At the r²SCAN level, a Zn atom (with a share of the trapped electrons; neighbours O at 2.02, 2.02 and 2.03 Å; nearest metal In at 2.50 Å; 5.41 Å from the defect) at an O vacancy holding one H (charge -1; as H on metal; the missing O was bonded to 1 In and 3 Zn; nearest metals Zn at 1.7 Å, Zn at 1.9 Å, Zn at 2.6 Å, In at 3.1 Å and Ga at 3.3 Å) in glassy InGaZnO<sub>4</sub> (remark: a learned potential made the glass; metals trap two of the electrons, and in HSE06 such forms are almost never as stable as charge +1) shows a gain of s electrons in the atom's sphere (relative to the same atom without the defect) of 0.10.